Calculated properties

When the 11 O atoms (those within 4 Å of the defect) at an O vacancy holding one H (charge -1; as H on metal; the missing O was bonded to 1 Ga and 3 Zn; nearest metals Ga at 1.7 Å, Zn at 2.0 Å, Zn at 2.7 Å, Zn at 3.1 Å and Zn at 3.2 Å) in amorphous In-Ga-Zn oxide (In:Ga:Zn = 1:3:6) is calculated with DFT (r2SCAN) (remark: not checked against measurements; a learned potential made the glass; it may ionize in a larger cell; metals trap two of the electrons, and in HSE06 such forms are almost never as stable as charge +1; without the cell's charged background, about 0.2 eV higher per unit of positive charge), the mean initial-state O 1s binding-energy shift (relative to the same atoms without the defect) is -0.02 eV.
When oxygen interstitial (O_i) in amorphous In-Zn oxide with In:Zn = 1:1 (charge 0, as a peroxide ion, with O bonded to Zn at 2.04 Å, In at 2.19 Å, In at 2.21 Å, and O bonded to Zn at 2.16 Å, In at 2.23 Å) is calculated with DFT (r2SCAN) (remark: a learned potential made the glass), the O-O bond length is 1.471 Å, the highest harmonic wavenumber of the defect's atoms, with the host held is 903 cm-1 and the mean Bader charge of that O is -0.71 e.
We ran r²SCAN+rVV10 on Cs single atom on pristine 1T-phase HfS2 monolayer, free-standing (remark: this method missed its lab check) and found that its binding energy (at its deepest site, against the free atom, positive if bound) is 3.00 eV and its energy relative to bulk Cs (at its deepest site) is -2.22 eV.
We ran rev-vdW-DF2 on CH2CCH2* + O* → CH2CCH* + OH* on Ru(10-11) (remark: not checked against measurements) and found that its reaction energy (each species adsorbed separately) is 0.08 eV.
When the reaction H2* + I* → HI* + H* on Al-terminated γ-TiAl(110) is calculated with harmonic transition-state theory on optB88-vdW//rev-vdW-DF2 (remark: the same calculation in rev-vdW-DF2 missed its lab check on barriers; probably too high; only an estimate, as no saddle converged), the log10 of the forward rate constant in s⁻¹ (200 °C, per site at unit coverages) is -5.0, the log10 of the forward rate constant in s⁻¹ (300 °C, per site at unit coverages) is -2.2, the log10 of the forward rate constant in s⁻¹ (400 °C, per site at unit coverages) is -0.3 and the log10 of the backward rate constant in s⁻¹ (300 °C, per site at unit coverages) is 6.3.
When interstitial N in zinc-blende BP in F-43m (charge +1, no free-carrier scattering, 1e20 defects/cm³) is calculated with HSE06 (partly with r²SCAN force constants) + T-matrix and Boltzmann transport (remark: the same calculation in r2SCAN missed its lab check on dopants that give free carriers; from a small supercell, whose images affect the defect strongly), the mean phonon-defect scattering rate (1.5 THz) is 0.14 ns⁻¹, the mean phonon-defect scattering rate (2 THz) is 0.47 ns⁻¹, the mean phonon-defect scattering rate (3 THz) is 3.2 ns⁻¹, the mean phonon-defect scattering rate (4 THz) is 17 ns⁻¹, the mean phonon-defect scattering rate (6 THz) is 180 ns⁻¹ and the mean phonon-defect scattering rate (8 THz) is 110 ns⁻¹.
When Mo(NH3)(PF3)* → Mo(PF3)* + NH3* on the Mo/N-terminated β-Mo2N(001) surface is calculated with rev-vdW-DF2 (remark: this method puts whole depositions too far uphill; the program warned about an electronic state), the reaction energy (each species adsorbed separately) is -0.01 eV.
We ran scalar-relativistic PBE0 on an isolated pair of neutral V and Ge atoms (lowest electronic state found, head-on collision, by centre-of-mass energy) (remark: not checked against measurements) and found that its distance of closest approach (at 1 eV) is 1.796 Å, its distance of closest approach (at 3 eV) is 1.686 Å, its distance of closest approach (at 10 eV) is 1.492 Å, its distance of closest approach (at 30 eV) is 1.264 Å, its distance of closest approach (at 100 eV) is 1.002 Å and its distance of closest approach (at 300 eV) is 0.760 Å.
When atomic Co adsorbed on Si-terminated CoSi2(111) precovered with 2.7 Co per nm² (1.12 nm² surface supercell) is calculated with rev-vdW-DF2, the shortest bond from adsorbate Co to surface Si is 2.21 Å and the shortest bond from adsorbate Co to surface Co is 2.53 Å.
We ran r²SCAN-D4//ωB97X-D3(BJ) on electron-impact ion-pair formation of Zr⁺ and Br⁻ from gas-phase ZrBr (remark: not checked against measurements; a ground state's spin is unsure; an atom's spin-orbit lowering may be too small) and found that its thermochemical threshold energy at 0 K is 7.50 eV.
When the metathesis reaction SiH(CH3)3 + Zn(C2H5)2 → Si(CH2CH3)(CH3)3 + ZnH(C2H5) in the gas phase is calculated with PW6B95-D3(BJ)//ωB97X-D3(BJ) (remark: not checked against measurements), the reaction enthalpy at 298 K is -25.2 kJ/mol.
When the recoil ejection of Si(OH) from the surface of β-phase Si3N4(0001) functionalized with 6.0 OH nm⁻² and 6.0 NH nm⁻² (recoil group: whole Si(OH), direction: outward normal, Si-N bonds to surface: 3, depth of group's Si below highest atom: 1.31 Å, cell: 1.50 nm², temperature: 0 K) is calculated with DFT (r2SCAN) (remark: on a coarse k-mesh that may miss the band edges), the calculated band gap of the slab (before the kick) is 5.01 eV.
We ran HSE06 ΔSCF on r²SCAN+rVV10 geometries on an O atom (in C5H11O2; bonded to C, and to Si of the surface) of reacted tBuCOOH (turned into C5H11O2 (with H from the slab, on Si)) on Si0.5Ge0.5(100)-(2×1) slab whose dimer atoms each carry one H (0.82 nm⁻² coverage) (remark: not checked against measurements; one random arrangement of the alloy; other products may be lower) and found that its core-level O 1s binding-energy shift (relative to O bonded to C in gaseous tBuCOOH) is -1.65 eV.
When an F atom (bonded to C; one of 2 alike) of intact adsorbed CHF3 on non-crystalline HfO2 carrying 6.7 OH per nm² of surface (0.84 nm⁻² coverage) is calculated with HSE06 ΔSCF on r²SCAN+rVV10 geometries (remark: its lab check passed, but had no case like this; one small patch, and a learned potential made the glass), the core-level F 1s binding energy (from the vacuum level of the adsorbate-free surface, calibrated to one measured line) is 693.38 eV.
When the gas-phase dissociative electron attachment e⁻ + RhCp(C2H4) → Rh(C2H4) + Cp⁻ is calculated with r²SCAN-D4//ωB97X-D3(BJ) (remark: not checked against measurements), the thermochemical threshold energy at 0 K is 1.58 eV.
We ran LDA on r²SCAN+rVV10 geometries on a Wulff-shaped particle of cubic P-43m ZrO2 (bare, from bulk and surface energies alone) (remark: the same calculation in r2SCAN+rVV10 missed its lab check; rests on films that keep their phase only while their symmetry is held; rough under about 2 nm) and found that its equivalent sphere diameter below which it is more stable than the monoclinic (P21/c) phase (at that phase's density) is 0.73 nm.
We ran optB88-vdW//rev-vdW-DF2 on the reaction iPr-amd* + NH3* → HiPr-amd* + NH2* on Cu(111) (HiPr-amd: N,N'-diisopropylacetamidine, iPr-amd: N,N'-diisopropylacetamidinate) (remark: the same calculation in rev-vdW-DF2 missed its lab check) and found that its activation barrier from the separately adsorbed reactants is 0.79 eV.
When a Ga atom (bonded to 4 O at 1.82 to 1.89 Å) in amorphous InGaZnO4 of low density (4.75 g/cm³) (defect-free, quenched sample 8) is calculated with LAK on r²SCAN geometries (remark: such values missed their lab check; a learned potential made the glass), the quadrupole coupling C_Q of ⁷¹Ga is -19.8 MHz.
When tetragonal (P42/nmc) Hf0.5Zr0.5O2 with V on 12.5% of the cation sites and compensating vacancies on 3.12% of the cation sites (stress-free, one quasi-random Zr14Hf13V4O64 cell) is calculated with r²SCAN+rVV10 (remark: this method missed its lab check; the tetragonal cell is distorted, and is tetragonal only on average), the mean static permittivity (at fixed strain) is 29.3, the lowest principal static permittivity (at fixed strain) is 21.1, the middle principal static permittivity (at fixed strain) is 30.6 and the highest principal static permittivity (at fixed strain) is 36.3.
When an adsorbed palladium cluster of 5 atoms on clean AlN(10-10) (lowest-energy isomer identified, without surface reaction) is calculated with rev-vdW-DF2 (remark: the same calculation in r2SCAN+rVV10 missed its lab check; a larger cell may hold a lower, longer shape), the binding energy per atom against isolated adatoms (positive if bound) is 0.44 eV, the energy to detach one atom as an isolated adatom is 0.92 eV, the energy per atom relative to the bulk metal is 0.74 eV, the binding energy per atom against free atoms (positive if bound) is 3.28 eV and the energy to split into adsorbed clusters of 3 and 2 atoms is 1.24 eV.
When the reaction [C5H7O2]* + Ru(tmm)(CO)3 → [C5H7O2]Ru(tmm)(CO)2* + CO (Ru(tmm)(CO)3 = tricarbonyl(trimethylenemethane)ruthenium) at a full inhibitor layer of acetylacetone (enol) (bound by Hacac + OH* → C5H7O2* + H2O; 3.6 per nm²), less one molecule per cell, on non-crystalline Al2O3 with 7.2 surface OH groups per square nanometer (at a gas pressure of 10 Pa, in a 1.11 nm² simulation cell) is calculated with transition-state theory on optB88-vdW//r²SCAN+rVV10 (remark: not checked against measurements; an unconfirmed saddle; one patch of a glass that a learned potential made; the slab has a lower form; with estimated vibrations), the log10 of the net rate per site in s⁻¹, ignoring competing reactions (150 °C) is -16.3, the log10 of the net rate per site in s⁻¹, ignoring competing reactions (250 °C) is -13.5 and the log10 of the net rate per site in s⁻¹, ignoring competing reactions (350 °C) is -11.6.
When substitutional barium on the gallium site in zinc-blende GaAs in F-43m, No. 216 (1×10²⁰ cm⁻³ defects in the -1 charge state, Ba displaced from the lattice site on relaxation, without phonon–carrier scattering) is calculated with PBEsol (partly with r²SCAN force constants) + T-matrix and Boltzmann transport (remark: the same calculation in r2SCAN missed its lab check on dopants that give free carriers; the defect's scattering is probably a little low; from a small supercell, whose images affect the defect strongly; rough, as an atom is too loosely held to be harmonic), the lattice thermal conductivity at 300 K (free paths limited by boundaries to 20 nm) is 4.13 W/(m K), the lattice thermal conductivity at 300 K (free paths limited by boundaries to 100 nm) is 6.78 W/(m K) and the lattice thermal conductivity at 300 K (free paths limited by boundaries to 1000 nm) is 9.07 W/(m K).
When the osmium–platinum neutral-atom pair in isolation (most stable electronic state found, E = 0 for the dissociated atoms) is calculated with scalar-relativistic LDA (remark: not checked against measurements; lacks spin-orbit coupling, which matters here), the interaction energy (1.8 Å apart) is -0.142 eV, the interaction energy (2 Å apart) is -4.291 eV and the interaction energy (2.2 Å apart) is -5.285 eV.
When the gas-phase ion-pair formation e⁻ + LuF3 → LuF2⁺ + F⁻ + e⁻ is calculated with r²SCAN-D4//ωB97X-D3(BJ) (remark: not checked against measurements), the thermochemical threshold energy at 0 K is 10.14 eV.
We ran optB86b-vdW on r²SCAN geometries on substitutional palladium on the silicon site in NiSi in Pnma, No. 62 (chemical potentials bounded by the elemental phases or spontaneous vacancy formation, competing compounds not considered) (remark: not checked against measurements; may not be converged with the cell's size) and found that its solution energy (Ni-rich, Pd from bulk Pd) is 0.14 eV and its solution energy (Si-rich, Pd from bulk Pd) is 1.12 eV.
When Au (fcc) sigma-7 (321)[-111] symmetric tilt grain boundary with Sn solute (one solute per 0.95 nm² of boundary area) is calculated with DFT (r2SCAN) (remark: this method missed its lab check), the segregation energy from a substitutional site in bulk Au (negative if bound) (most stable site) is -0.48 eV.
We ran RPBE on the N-terminated rock-salt TaN(111) / Al-terminated θ-CuAl2(110) junction (stacking from bottom to top, 7:3 coincidence cell, strain ≤ 1.6%, close-packed rows rotated by 17° from one crystal to the next) (remark: the same calculation in r2SCAN missed its lab check; an idealized interface) and found that its work of adhesion (between the lower TaN and the upper CuAl2) is 0.43 J/m².
We ran r²SCAN+rVV10 on r²SCAN geometries on Ag_i in a-Si:H ([H] = 10 at.%) (q = 0 e, averaged over the simulation cells) (remark: not checked against measurements; a learned potential made the glass; charge or spin leaves the guest in some cells; a saddle is unconfirmed) and found that its barrier to migrate 10 Å from its lowest site is 1.40 eV.
When Fe on B's site in cubic BAs in F-43m (charge +1, no free-carrier scattering, 1e20 defects/cm³) is calculated with r²SCAN + T-matrix and Boltzmann transport (remark: this method missed its lab check on dopants that give free carriers), the lattice thermal conductivity at 300 K (free paths limited by boundaries to 20 nm) is 18.7 W/(m K), the lattice thermal conductivity at 300 K (free paths limited by boundaries to 100 nm) is 50.4 W/(m K) and the lattice thermal conductivity at 300 K (free paths limited by boundaries to 1000 nm) is 101 W/(m K).
When the reaction BH3* → BH2* + H* on Mo(110) precovered with 8.9 Cl per nm² (1.12 nm² cell) is calculated with harmonic transition-state theory on r²SCAN+rVV10//rev-vdW-DF2 (remark: the same calculation in rev-vdW-DF2 missed its lab check on clean surfaces' barriers; the layer rearranges into a higher form than its reference, and a lower one may exist), the log10 of the forward rate constant in s⁻¹ (200 °C) is 9.4, the log10 of the forward rate constant in s⁻¹ (300 °C) is 10.0, the log10 of the forward rate constant in s⁻¹ (400 °C) is 10.5 and the log10 of the backward rate constant in s⁻¹ (300 °C, per site at unit coverages) is 7.2.
When a Zn atom (with a share of the trapped electrons; neighbours O at 1.98, 2.04 and 2.05 Å; nearest metal Ga at 2.38 Å; 3.55 Å from the defect) at interstitial H (charge -1; as a hydroxyl; nearest metals Zn at 2.4 Å, Ga at 2.5 Å, Zn at 2.5 Å, Zn at 2.5 Å and Ga at 3.0 Å) in amorphous Ga-Zn mixed oxide with a molar Ga-to-Zn ratio of 1:2 is calculated with r²SCAN ΔSCF (remark: not checked against measurements; a learned potential made the glass; metals trap two of the electrons, and in HSE06 such forms are almost never as stable as charge +1; without the cell's charged background, about 0.2 eV higher per unit of positive charge), the core-level Zn 2p binding-energy shift (relative to its element's mean in the defect-free film) is -0.43 eV.
We ran rev-vdW-DF2 on Al(CH3)2Cl adsorbed on Al-terminated θ-CuAl2(001) precovered with 15.7 Al per nm² (1.46 nm² cell) (remark: this method missed its lab check on clean surfaces) and found that its adsorption energy (negative if bound) is -1.19 eV and its change in adsorption energy from the clean surface (positive if weaker) is 0.14 eV.